DFT results

At the r²SCAN level, CeAc2N3 (space group Cmc21) shows a sizes of spin moments (with spin-orbit coupling, Ce) of 0.69 μB.

According to r2SCAN+U, RbLiPuCl5 (space group C2/c) has a sizes of spin moments (with spin-orbit coupling, Pu) of 4.56 μB and a net spin moment (with spin-orbit coupling) of 4.86 μB per formula unit.

According to r2SCAN+rVV10, NpI4 (space group C2/c) has a sizes of spin moments (with spin-orbit coupling, Np) of 2.96 μB.

At the r²SCAN level, CaRhIrO6 (space group P-31c) shows a sizes of spin moments (with spin-orbit coupling, Rh) of 0.56 μB and a sizes of spin moments (with spin-orbit coupling, Ir) of 0.78 μB.

According to r2SCAN+rVV10, Rb2Pa2NpSe6 (space group C2/m) has a sizes of spin moments (with spin-orbit coupling, Pa) of 1.12 μB and a sizes of spin moments (with spin-orbit coupling, Np) of 3.61 μB.

According to r²SCAN, Fe2CoSnC (space group Cmmm) has a sizes of spin moments (with spin-orbit coupling, Fe) of 2.30 μB.

According to r2SCAN+U+rVV10, RbBiNiBr6 (space group P312) has a sizes of spin moments (with spin-orbit coupling, Ni) of 1.66 μB and a net spin moment (with spin-orbit coupling) of 2.00 μB per formula unit.

At the r²SCAN level, Cs2NaAmF6 (space group Fm-3m) shows a sizes of spin moments (with spin-orbit coupling, Am) of 5.19 μB and a net spin moment (with spin-orbit coupling) of 5.83 μB per formula unit.

According to r2SCAN+U, CsRb2NpBr6 (space group P21/c) has a sizes of spin moments (with spin-orbit coupling, Np) of 3.65 μB and a net spin moment (with spin-orbit coupling) of 3.88 μB per formula unit.

At the r2SCAN+U level, NiSnF6 (space group C2/m) shows a sizes of spin moments (with spin-orbit coupling, Ni) of 1.76 μB.

At the r²SCAN level, UPdGa (space group P-62m) shows a sizes of spin moments (with spin-orbit coupling, U) of 2.14 μB.

At the r2SCAN+U+rVV10 level, Tl2InTiBr6 (space group P-1) shows a sizes of spin moments (with spin-orbit coupling, Ti) of 0.89 μB and a net spin moment (with spin-orbit coupling) of 1.00 μB per formula unit.